DFT results

When Pd6Ge2S (P-62m) is calculated with r²SCAN, the formation energy per atom is -0.39 eV per atom.

We ran optB86b-vdW on ZnPb4S5 (I4) (remark: doubtful: it includes the strain energy of another functional's geometry) and found that its formation energy per atom is -0.64 eV per atom.

We ran SOGGA on ZnLa2N2 (I4/mmm) and found that its formation energy per atom is -1.06 eV per atom.

When B20 RuGe (P213) is calculated with r²SCAN, the formation energy per atom is -0.27 eV per atom.